Calculated properties

Crystal  Symmetry  Case  Functional  Bulk modulus [GPa]  experiment
Y2Ir7  R-3m  -  r²SCAN  235  -
BaSrTiGeO6  R3m  -  r²SCAN  181  -
V<sub>2</sub>OTe<sub>2</sub>  I4/mmm, tetragonal  -  r2SCAN+rVV10  40  -
Rh<sub>2</sub>Si  Pnma, orthorhombic  -  GGA-PBE  225  -
CeNi4B  P6/mmm  -  r²SCAN  174  -
WMo<sub>2</sub>Si<sub>6</sub>  Fmmm, orthorhombic  ISPIN = 1  r²SCAN  224  -
Na<sub>2</sub>PtH<sub>4</sub>  I4/mmm, tetragonal  -  GGA-PBE  23  -
LuSbO<sub>4</sub>  C2/c, monoclinic  -  r²SCAN  167  -
B2 VRu  Pm-3m  no spin  r²SCAN  272  -
Na<sub>5</sub>AuBi<sub>2</sub>  Pmm2, orthorhombic  -  r2SCAN+rVV10  17  -
Re<sub>2</sub>Ni<sub>3</sub>Si  P6<sub>3</sub>/mmc, hexagonal  -  r²SCAN  315  -
TaMnB  P-62m, hexagonal  -  GGA-PBE  289  -
W<sub>2</sub>Mo<sub>2</sub>ReC<sub>5</sub>  P-6m2, hexagonal  -  GGA-PBE  377  -
C14 TiCr2  P63/mmc  -  r²SCAN  211  bulk modulus 159 GPa (C14)
Hg<sub>2</sub>O  C2/c, monoclinic  -  r2SCAN+rVV10  48  -
Rh<sub>3</sub>Sn  I4/mmm, tetragonal  -  r²SCAN  225  -